DFT results

| Crystal | Case | Functional | Remark | Segregation energy relative to a substitutional site in bulk Si (negative = favorable segregation) [eV] |
|---|---|---|---|---|
| As substituting for Si at the Σ13 (510)[001] symmetric tilt grain boundary in diamond-cubic Si | substituting for Si 0.2 Å from the boundary plane, charge 0, one solute atom per 1.51 nm² | r2SCAN | not checked against measurements; a carrier is delocalized, so it depends on the cell's size | -0.14 |